## orthorhombic TiNiSi(0 0 1) surface (Pnma, orthorhombic), 10.4 Å film
LDA results
remark: doubtful: it includes the strain energy of another functional's geometry
surface energy per unit area: 3.13 J m⁻²

## trigonal Pb2CdS2Se(10-10) surface (P-3m1, trigonal), 14.2 Å film
SevenNet-0 (machine-learned potential) results
surface energy per unit area: 0.27 J m⁻²

## InAuPdSn (P3m1), (11-20) surface, 8.4 Å film
PET-MAD-S 1.6 (machine-learned potential) results
surface energy per unit area: 0.91 J m⁻²

## hexagonal MoOs(11-20) surface (P-6m2, hexagonal), 6.9 Å film
PBEsol results
surface energy per unit area: 3.29 J m⁻²

## trigonal Ag2CuIn(11-20) surface (P3m1, trigonal), 4.5 Å film
PET-OMAD-S (machine-learned potential) results
surface energy per unit area: 0.92 J m⁻²

## monoclinic IrCoGe2(1 0 0) surface (P2_1, monoclinic), 14.2 Å film
PBEsol results
surface energy per unit area: 1.79 J m⁻²

## rhombohedral CdSnTe2(11-20) surface (R-3m, rhombohedral), 4.4 Å film
LDA results
remark: doubtful: it includes the strain energy of another functional's geometry
surface energy per unit area: 0.27 J m⁻²

## cubic MgLiBi(1 1 0) surface (F-43m, cubic), 9.2 Å film
r2SCAN results
remark: doubtful: the cells may differ in a second way, such as a distortion that only some of them made, so their differences needn't come from the stated change
surface energy per unit area: -0.14 J m⁻²

## TiCoCuAl (P4mm), (110) surface, 7.9 Å film
SevenNet-0 (machine-learned potential) results
surface energy per unit area: 1.43 J m⁻²

## 211 MAX phase Nb2AlC(11-20) surface, 6.2 Å film
PET-OMAD-S (machine-learned potential) results
surface energy per unit area: 2.64 J m⁻²

## anti-CdI2-type dititanium monoxide(10-10) surface (P-3m1, trigonal), 5.2 Å film
LDA results
surface energy per unit area: 2.99 J m⁻²

## cubic GeNiSi(1 1 0) surface (F-43m, cubic), 9.9 Å film
PET-OMat-S (machine-learned potential) results
surface energy per unit area: 0.94 J m⁻²

## hexagonal V2CAs(11-20) surface (P6_3/mmc, hexagonal), 4.6 Å film
SevenNet-0 (machine-learned potential) results
surface energy per unit area: 2.04 J m⁻²

## trigonal lithium metaniobate(11-20) surface, 10.3 Å film
SevenNet-0 (machine-learned potential) results
surface energy per unit area: 0.90 J m⁻²

## orthorhombic MnCoSi(0 0 1) surface (Pnma, orthorhombic), 6.8 Å film
PBEsol results
surface energy per unit area: 2.68 J m⁻²

## MnP-type zirconium monotelluride(0 0 1) surface (Pnma, orthorhombic), 3.5 Å film
PBE results
surface energy per unit area: 1.05 J m⁻²

## rhombohedral ordered Ga0.5Al0.5P0.5Sb0.5(11-20) surface (R3m, rhombohedral), 4.1 Å film
PBE results
remark: doubtful: it includes the strain energy of another functional's geometry
surface energy per unit area: 0.53 J m⁻²

## Heusler ScAu2In(1 1 0) surface, 4.7 Å film
PBEsol results
surface energy per unit area: 1.06 J m⁻²

## ilmenite CdSnO3 (R-3), (11-20) surface, 11.0 Å film
revPBE results
remark: doubtful: it includes the strain energy of another functional's geometry
surface energy per unit area: 0.95 J m⁻²

## hexagonal CaGa2P2(11-20) surface (P6_3/mmc, hexagonal), 3.9 Å film
PET-MAD-S 1.6+D3(BJ) (machine-learned potential) results
surface energy per unit area: 0.91 J m⁻²

## YZnAsO (P4/nmm), (100) surface, 5.9 Å film
LDA results
remark: doubtful: it includes the strain energy of another functional's geometry
surface energy per unit area: 1.25 J m⁻²

## orthorhombic Ti2HfCN2(0 1 0) surface (Imm2, orthorhombic), 4.3 Å film
PBEsol results
surface energy per unit area: 1.77 J m⁻²

## tetragonal MnFeNi2(1 0 0) surface (I-4m2, tetragonal), 7.0 Å film
MEAM (force field) results
remark: not the ground state
surface energy per unit area: 2.03 J m⁻²

## BN (F-43m), (110) surface, 12.7 Å film
vdW-DF-cx results
remark: doubtful: it includes the strain energy of another functional's geometry
surface energy per unit area: 3.40 J m⁻²

## orthorhombic Sr2PdO3(0 0 1) surface (Immm, orthorhombic), 12.7 Å film
PBE results
remark: doubtful: it includes the strain energy of another functional's geometry
surface energy per unit area: 0.59 J m⁻²

## orthorhombic YAlSi(1 0 0) surface (Cmcm, orthorhombic), 8.0 Å film
PBEsol results
surface energy per unit area: 1.43 J m⁻²

## tetragonal InTe (indium(II) telluride) (I4/mcm, tetragonal), (1 0 1) surface plane, 8.1 Å film
PBEsol results
surface energy per unit area: 0.43 J m⁻²

## RhNiAl2 (P4/mmm), (110) surface, 4.2 Å film
PET-OMat-S (machine-learned potential) results
surface energy per unit area: 1.66 J m⁻²

## PtCoAl (I4mm), (100) surface, 5.5 Å film
MACE-MPA-0 (machine-learned potential) results
surface energy per unit area: 1.48 J m⁻²

## fcc cobalt metal(1 1 1) surface, 6.1 Å film
PBE results
surface energy per unit area: 2.16 J m⁻²
experiment: Co (Fm-3m): mean surface energy 1.95 J/m² (solid at melting point)

## rhombohedral PbSiC2(11-20) surface (R3m, rhombohedral), 8.5 Å film
MACE-MPA-0 (machine-learned potential) results
surface energy per unit area: 0.73 J m⁻²

## hexagonal Y2ScAlO6(11-20) surface (P-6m2, hexagonal), 3.5 Å film
MACE-MPA-0 (machine-learned potential) results
surface energy per unit area: 0.84 J m⁻²